Calculated properties

Compound  System  Method  Remark  Result
gaseous AlCl2(OH)  name: dichloro(hydroxo)aluminium  binary-encounter-Bethe (BEB) theory on G0W0 levels//ωB97X-D3(BJ)  not checked against measurements  total ionization cross section at an incident electron energy of 15 eV 1.11 Å²; total ionization cross section at an incident electron energy of 20 eV 3.75 Å²; total ionization cross section at an incident electron energy of 30 eV 7.35 Å²; total ionization cross section at an incident electron energy of 50 eV 10.3 Å²; total ionization cross section at an incident electron energy of 70 eV 10.9 Å²; total ionization cross section at an incident electron energy of 100 eV 10.6 Å²
pristine hexagonal La2O3(0001)  C atom (in C2H5S; bonded to 2 H, C and S) of reacted EtSH (split into C2H5S (on La) and H (on O)), adsorption density 0.83 nm⁻²  HSE06 ΔSCF on r2SCAN+rVV10 geometries  not checked against measurements; other products may be lower; a little less sure, as it converged slowly  C 1s chemical shift relative to C bonded to 2 H, C and S in gas-phase ethyl mercaptan -1.99 eV